First-principles data

[BEEF-vdW] InScSb2S6 (space group R3m): computed Eg = 0.94 eV
[HISS] CuHf (space group P4/nmm), same cell size and shape as HfPd: computed Eg = 0.00 eV
[r2SCAN] In6Ir (space group P4/mmm): computed Eg = 0.00 eV
[HSE06] WTaB2 (space group C2): computed Eg = 0.00 eV
[vdW-DF2] ordered Pd5Zn0.5Hg0.5 (space group C2/m): computed Eg = 0.00 eV
[AM05] InScLaMg (space group F-43m): computed Eg = 0.00 eV
[HSE06] GaIrRuV (space group F-43m), pressurized to 3 GPa: computed Eg = 0.00 eV
[r2SCAN] ZnMg5O6 (space group P4/mmm): computed Eg = 3.55 eV
[HSE06] AlAu3 (space group R-3m): computed Eg = 0.00 eV
[LDA (VWN)] Al2Fe3Ge (space group P-3m1): computed Eg = 0.00 eV
[LDA] strontium hafnate (SrHfO3) (space group Cmcm): computed Eg = 2.87 eV; vs experiment: SrHfO3 (cubic perovskite, Pm-3m): band gap 6.1 eV
[QSGW] InAl2As2Bi (space group P3m1), same cell size and shape as InAl2As2Sb: computed Eg = 0.89 eV